With HSE06-D3(BJ)//r2SCAN+rVV10, we obtain for the reaction O-SnI3* + H2O → O-SnI2(OH)* + HI (co-reactant's ligand exchange; following O-H* + SnI4 → O-SnI3* + HI; the grafted Sn is bonded to one O of the surface) on SiO₂(101) (α-cristobalite, 4.9 single silanols/nm²) (1.63 nm² cell) (remark: not checked against measurements) an adsorption energy before reaction (negative if bound) of -0.75 eV, a reaction energy (from the separated reactants to the separated products) of 0.83 eV, a reaction energy (from the separated reactants to the adsorbed products, before desorption) of 0.30 eV and a desorption energy of the gaseous product of 0.54 eV.